DFT results

B2GP-PLYP-D3(BJ)//ωB97X-D3(BJ) predicts that gas-phase V(NH$_{2}$)$_{2}$ fragmentation yielding V(NH$_{2}$) and NH$_{2}$ (remark: not checked against measurements) has a BDE(0 K) of 3.77 eV.